Computed values

crystal	space group	system	method	remark	result
LaNiBN	P4/nmm	-	AM05	-	mean density of states in a window of roughly ±0.4 eV centred on E_F 0.402 states/eV per atom
MoSi	P2_13	Si-site Bi, 6.25% Bi doping	GGA-PBEsol	-	mean density of states in a window of roughly ±0.4 eV centred on E_F 0.645 states/eV per atom
Nb3B2	P4/mbm	Hf substituting for Nb (6-fold site), 1 in 18	GGA-PBE	-	mean density of states in a window of roughly ±0.4 eV centred on E_F 0.352 states/eV per atom
Sc4InGa	P-6m2	-	GGA-PBEsol	doubtful	mean density of states in a window of roughly ±0.4 eV centred on E_F 1.090 states/eV per atom
LiSr2Ge3	Pnnm	-	GGA-PBEsol	-	mean density of states in a window of roughly ±0.4 eV centred on E_F 0.252 states/eV per atom
NiAs-type CrTe(11-20)	P6_3/mmc	film thickness 4.0 Å	r2SCAN meta-GGA	-	mean density of states in a window of roughly ±0.4 eV centred on E_F 0.558 states/eV per atom; near-E_F spin polarization 98.52 %; maximum site-projected spin moment 3.686 μ_B
Hf2TiNiSi8	Pm	-	GGA-PBEsol	-	mean density of states in a window of roughly ±0.4 eV centred on E_F 0.280 states/eV per atom
Mg2AgZn	Fm-3m	Ag-site Cu, site fraction 1/8	GGA-PBE	-	mean density of states in a window of roughly ±0.4 eV centred on E_F 0.284 states/eV per atom
Li2RhGa	F-43m	-	SCAN	-	mean density of states in a window of roughly ±0.4 eV centred on E_F 0.312 states/eV per atom
RuNiAl2	P4/mmm	neutral Ni vacancy defect, -3% biaxial strain in the (001) plane, 32-atom supercell	GGA-PBEsol	-	mean density of states in a window of roughly ±0.4 eV centred on E_F 0.409 states/eV per atom
vulcanite CuTe	Pmmn	Te-site Bi, 12.5% Bi doping	PBE+D3	-	mean density of states in a window of roughly ±0.4 eV centred on E_F 0.400 states/eV per atom
Pb3Si2C3	-	neutral C vacancy defect (site 1 of 3) in a sheet, cell size N_atoms = 32	GGA-PBE	doubtful	mean density of states in a window of roughly ±0.4 eV centred on E_F 0.268 states/eV per atom
Ta3Nb2N5	Amm2	N-site S (site 2 of 5), 10% S doping	r2SCAN meta-GGA	-	mean density of states in a window of roughly ±0.4 eV centred on E_F 0.132 states/eV per atom
BaAl4	I4/mmm	biaxially strained by +1.5% in the (001) plane	GGA-PBE	-	mean density of states in a window of roughly ±0.4 eV centred on E_F 0.285 states/eV per atom
Ti3Co3Ge2Si	P3	Ge-site Sb (next to 3 Co and 6 Ti), site fraction 1/6	r2SCAN meta-GGA	-	mean density of states in a window of roughly ±0.4 eV centred on E_F 0.690 states/eV per atom
Ba2CuHgS4	P4/mmm	neutral antisite Hg on the S sublattice (5-fold site), cell size N_atoms = 32	r2SCAN meta-GGA	doubtful	mean density of states in a window of roughly ±0.4 eV centred on E_F 0.137 states/eV per atom